DFT results

Formula; System; Theory; Remark; E^f (q = +1) [eV]
O-site Cl dopant in amorphous InGaZnO (In/Ga/Zn = 1/3/6); at an O site originally bonded to In at 2.12 Å, Zn at 2.15 Å, In at 2.29 Å, In at 2.41 Å, Fermi level at the conduction band minimum, against ½Cl2 and ½O2; DFT-r2SCAN; "a learned potential made the glass; not checked against measurements; one site in one model; includes a lasting rearrangement of the glass"; 0.47